Simulation summary

crystal & method & remark & result \\
\hline
Pt3Au on amorphous SiO2 & r2SCAN & a learned potential made the glass & effective work function (EWF) 5.11 eV; Φm of the separated electrode 5.41 eV; work of separation with slabs frozen at the interface geometry 0.333 J/m2 \\
Au3Ir/Al2O3 gate stack & r2SCAN & a learned potential made the glass; this method failed a lab check: effective work function on HfO₂ & effective work function (EWF) 5.08 eV \\
Al3Pt/Al2O3 gate stack & r2SCAN & a learned potential made the glass; this method failed a lab check: effective work function on HfO₂ & effective work function (EWF) 3.68 eV \\
Cd3Hf/HfO2 gate stack & r2SCAN & a learned potential made the glass; this method failed a lab check: effective work function on HfO₂ & effective work function (EWF) 3.61 eV \\
Pt3Pd/Al2O3 gate stack & r2SCAN & a learned potential made the glass; this method failed a lab check: effective work function on HfO₂ & effective work function (EWF) 5.25 eV \\
AuLa/ZrO2 gate stack & r2SCAN & a learned potential made the glass; this method failed a lab check: effective work function on HfO₂ & effective work function (EWF) 3.63 eV \\
Pt3Ga on amorphous HfSiO4 & r2SCAN & a learned potential made the glass; this method failed a lab check: effective work function on HfO₂ & effective work function (EWF) 5.03 eV \\
Pb/HfO2 gate stack & r2SCAN & a learned potential made the glass; this method failed a lab check: effective work function on HfO₂ & effective work function (EWF) 4.12 eV \\
CaNi/SiO2 gate stack & r2SCAN & a learned potential made the glass & effective work function (EWF) 3.13 eV; Φm of the separated electrode 2.66 eV; work of separation with slabs frozen at the interface geometry 2.23 J/m2 \\
Mg3Au on amorphous Al2O3 & r2SCAN & a learned potential made the glass; this method failed a lab check: effective work function on HfO₂ & effective work function (EWF) 3.43 eV \\
PtZr/SiO2 gate stack & r2SCAN & a learned potential made the glass & effective work function (EWF) 3.66 eV; Φm of the separated electrode 3.44 eV; work of separation with slabs frozen at the interface geometry 1.83 J/m2 \\
Au3Al on amorphous Al2O3 & r2SCAN & a learned potential made the glass; this method failed a lab check: effective work function on HfO₂ & effective work function (EWF) 4.35 eV \\